DFT results

PET-MAD-S 1.6 (machine-learned potential) predicts that ordered BaZn2Al0.5Ga0.5Ge [No. 38] has a B_0 of 53 GPa. DFT (PBEsol) predicts that MgCd4Se3Te2 [R3m] has a B_0 of 45 GPa. DFT (PBEsol) predicts that HfMo3C2N2 [No. 164] has a B_0 of 332 GPa. DFT (PBEsol) gives TaTi3C2N2 [No. 187] a B_0 of 289 GPa. r2SCAN meta-GGA predicts that CdIn2GeAs4 [I-42m] has a B_0 of 59 GPa. DFT (PBEsol) gives Sr5ZnO6 [No. 12] a B_0 of 85 GPa. PET-OMat-S (machine-learned potential) gives ZnGa2STeSe2 [No. 1] a B_0 of 36 GPa. DFT (PBEsol) gives ordered Ba2Se0.5S2.5 [No. 8] a B_0 of 40 GPa. DFT (PBEsol) gives Cd2AlBiO6 [No. 146] a B_0 of 143 GPa. MACE-MPA-0 (machine-learned potential) predicts that HfRh2Co [No. 123] has a B_0 of 186 GPa. PET-OMat-S (machine-learned potential) gives Fe3Ag3O4 [No. 166] (remark: not the ground state) a B_0 of 27 GPa. DFT (PBEsol) predicts that 2H-YCuO2 has a B_0 of 127 GPa. DFT (PBEsol) predicts that K4SSe [P4/mmm] has a B_0 of 19 GPa. DFT (PBEsol) gives CaLuRh2 [P4/mmm] a B_0 of 98 GPa. DFT (PBEsol) predicts that ordered Rb0.5Cs0.5TlBr0.5Cl1.5 [No. 6] has a B_0 of 18 GPa. N12 predicts that Rb2CaMgAs2 [No. 115] has a B_0 of 22 GPa. DFT (PBEsol) gives BiScS3 [No. 11] a B_0 of 34 GPa. PET-MAD-S 1.6 (machine-learned potential) predicts that Ca3PdAg2 [P4/mmm] has a B_0 of 48 GPa. vdW-DF2 predicts that Pd2Si [I4/mmm] has a B_0 of 110 GPa. MACE-MPA-0 (machine-learned potential) predicts that ordered Sn0.5Ge0.4Si0.1 [No. 160] has a B_0 of 51 GPa. PET-OMat-S (machine-learned potential) gives MgPb2SSe2 [No. 156] a B_0 of 50 GPa. DFT (PBEsol) gives Sr2Cd2SiGe [P4mm] a B_0 of 48 GPa. DFT (PBEsol) predicts that LiGa3As2Te2 [P-4m2] has a B_0 of 44 GPa. DFT (PBEsol) predicts that BeCuAgGeTe4 [I-4] has a B_0 of 55 GPa.